Simulation summary

We ran r2SCAN with HSE06 band edges on a Sr self-interstitial in cubic Sr₆SnO₈ (Fm3̄m, no. 225) (remark: further charges may be stable) and found that its charge-state transition level (2+/+) referenced to the VBM is 3.82 eV, its charge-state transition level (2+/+) under the CBM is 0.15 eV, its charge-state transition level (+/0) referenced to the VBM is 3.93 eV and its charge-state transition level (+/0) under the CBM is 0.04 eV.
We ran r2SCAN+U on monoclinic Ca₂Ni₃O₈ (100) (C2/m, no. 12) (outermost layer Ca, subsurface 4 O) and found that its specific surface energy is 1.15 J/m².
We ran HSE06 on antisite Zn on the Ag sublattice in monoclinic Ag₂Zn₃F₈ (C2/m, no. 12) and found that its charge-state transition level (+/0) referenced to the VBM is 3.48 eV and its charge-state transition level (+/0) under the CBM is 0.12 eV.
We ran r2SCAN+rVV10 on monoclinic C₁₃H₁₁CdCl₂NO₅ (001) (P2₁, no. 4) (outermost layer Cl, subsurface Cl and Cd and, on the other side, outermost layer H, subsurface H and CN) and found that its mean surface excess energy per unit area is 0.31 J/m², its occupied surface-state energy relative to the VBM is 0.43 eV, its unoccupied surface-state position below the conduction band edge is 0.18 eV and its mean tensile surface stress τ (in-plane average) is 0.1 N/m.
When the (021) surface of AgZnPO4 (P21/c) (ending in ZnO over AgO2) is calculated with r2SCAN, the occupied surface-state energy relative to the VBM is 0.64 eV and the mean in-plane tensile surface stress is -0.2 N/m.
When monoclinic SiSe₂ (110) (P2₁/c, no. 14) (outermost layer Se, subsurface Se and SiSe₂, from the bulk band edges) is calculated with r2SCAN+rVV10, the EA is 3.75 eV.
We ran r2SCAN on D023-ZrGa₃ (001) (outermost layer Ga, subsurface Zr and, on the other side, outermost layer 2 Ga, subsurface Ga) and found that its mean surface excess energy per unit area is 1.28 J/m² and its mean tensile surface stress τ (in-plane average) is 0.4 N/m.
When a Li–N defect pair (Li_Mg–N_O) in B1 MgO is calculated with HSE06 (remark: N_O(+4) may not be converged), the pair binding energy (p-type limit, EF = Ev, isolated defects minus complex) is 3.34 eV.
When Al on Si's site in MgCdSi2As4 (I-4) (site 2b at 0 0 0.5) is calculated with r2SCAN with HSE06 band edges, the charge-state transition level (0/-) referenced to the VBM is 0.03 eV and the charge-state transition level (0/-) under the CBM is 1.85 eV.
When cubic Cr₄GeS₈ (110) (F4̄3m, no. 216) (outermost layer S (out of CrS₂), subsurface CrS (out of CrS₂) and Cr₂GeS₄, from the bulk band edges) is calculated with HSE06, the EA is 5.46 eV.
When a vacancy on the O sublattice in trigonal AlSiO₃ (P3̄1m, no. 162) (in the growth that favours it most) is calculated with r2SCAN with HSE06 band edges, the E_f(q = +2, EF = E_VBM) is -1.94 eV, the E_f(q = +1, EF = E_VBM) is -0.14 eV, the E_f(q = 0, EF = E_VBM) is 2.11 eV and the E_f(q = -1, EF = E_VBM) is 7.96 eV.
When a neutral vacancy on the Sr sublattice in orthorhombic Sr₃In₁₁ (Immm, no. 71) (site 4i at 0 0 0.31, Sr-rich) is calculated with r2SCAN, the formation enthalpy is 2.29 eV.